Calculated properties

At the rev-vdW-DF2//r2SCAN+rVV10 level, an inhibitor layer of butyl(dimethylamino)dimethylsilane (bound by SiMe2(nBu)(NMe2) + H* → SiC6H15* + C2H7N) on amorphous Al₂O₃ with 7.2 OH per 100 Å² of surface (slab cell with a surface area of 1.11 nm²) (remark: r2SCAN+rVV10 missed its lab check on layers' densities and losses; one patch of a glass that a learned potential made; the slab has a lower form) shows a reaction energy per added molecule (from 0 to 0.9 per nm²) of -1.24 eV, a reaction energy per added molecule (from 0.9 to 1.8 per nm²) of -1.19 eV, a reaction energy per added molecule (from 1.8 to 2.7 per nm²) of -0.80 eV and a reaction energy per added molecule (from 2.7 to 3.6 per nm²) of -0.05 eV.
According to r2SCAN+rVV10 on rev-vdW-DF2 geometries, an ordered monolayer of the carboxylic acid C12H25NO2 (R-COOH → RCOO* + ½ H2, R = 11-aminoundecyl) on bare Cu(111) surface (remark: not checked against measurements; a small difference, which magnifies errors) has a reaction energy per added molecule (on going from 3.64 to 4.55 per nm², negative if favourable) of -1.9 eV and a reaction energy per added molecule (on going from 4.55 to 5.21 per nm², negative if favourable) of -1.6 eV.
At the rev-vdW-DF2//r2SCAN+rVV10 level, an inhibitor layer of tris(dimethylamino)(methyl)silane (bound by SiMe(NMe2)3 + H* → SiC5H15N2* + C2H7N) on amorphous SiO₂ with 4.1 OH per 100 Å² of surface (slab cell with a surface area of 1.45 nm²) (remark: r2SCAN+rVV10 missed its lab check on layers' densities and losses; one patch of a glass that a learned potential made; the slab has a lower form) shows a reaction energy per added molecule (from 0 to 0.7 per nm²) of -1.37 eV, a reaction energy per added molecule (from 0.7 to 1.4 per nm²) of -1.10 eV and a reaction energy per added molecule (from 1.4 to 2.1 per nm²) of -0.50 eV.